Computed values

Calculations on the aqueous cleavage of the Si-H bond of SiH(SiH3)2-H (a cluster model of silicon) by HF with HCl (3 extra explicit H2O, [preassociated etchant] = 1 M, direct route, no adduct) with ωB97M-V/SMD//B3LYP-D4 (remark: this method missed its lab check) yield a Gibbs energy barrier at 25 °C (largest rise from the reactants or any minimum reached first) of 95.9 kJ/mol and a log10 of the Eyring rate per bond in s⁻¹ (25 °C, 1 mol/L of preassociated etchant) of -4.0.

Calculations on Si on B's site in cubic BAs (F-43m) (charge +1) with HSE06 yield a distance from Si to As (the 4 nearest As) of 2.27 Å and a stretching force constant between Si and As (the 4 nearest As) of 12.8 eV/Å².

Calculations on H2O adsorbed on a full inhibitor layer of aniline (bound by aniline → C6H6N* + ½ H2; 2.0 per nm²) on clean W(110) surface (1.48 nm² supercell) with transition-state theory on r2SCAN+rVV10 (remark: this method missed its lab check on layers' densities and losses; includes a rearrangement of the surface) yield a Arrhenius activation energy of molecular desorption (250 °C) of 0.70 eV, a log10 of the prefactor of molecular desorption in s⁻¹ (250 °C) of 15.9, a log10 of the rate constant of molecular desorption in s⁻¹ (150 °C) of 7.6, a log10 of the rate constant of molecular desorption in s⁻¹ (250 °C) of 9.2, a log10 of the rate constant of molecular desorption in s⁻¹ (350 °C) of 10.2 and a log10 of the rate constant of molecular desorption in s⁻¹ (450 °C) of 11.0.

Calculations on the gas-phase reaction SiH3Cl → SiH3 + Cl with RPBE//PBE0-D3(BJ) (remark: not checked against measurements) yield a reaction enthalpy at 298 K of 420.2 kJ/mol.